Ti in place of one Ru atom 4.4 Å below the Ru(10-11) surface by rev-vdW-DF2 → signed vertical distance of Ti above the clean slab's top atoms -4.36 Å, displacement Δr of Ti from its nominal lattice site 0.02 Å, closest titanium–ruthenium contact distance 2.65 Å, Bader charge on Ti 1.28 e, greatest distance moved by a host atom 0.03 Å
substitutional Ti on the Ta site 0.9 Å below the N-terminated ε-TaN(10-11) surface by rev-vdW-DF2 → signed vertical distance of Ti above the clean slab's top atoms -0.91 Å, displacement Δr of Ti from its nominal lattice site 0.04 Å, closest titanium–nitrogen contact distance 1.96 Å, closest titanium–tantalum contact distance 2.82 Å, Bader charge on Ti 1.49 e, greatest distance moved by a host atom 0.04 Å